Computed values

According to r2SCAN with HSE06 band edges, Sc vacancy in YSc5N6 (space group C2/m) (site 4g at 0 0.33 0, in the growth that favours it most) has a midgap formation energy of 5.35 eV.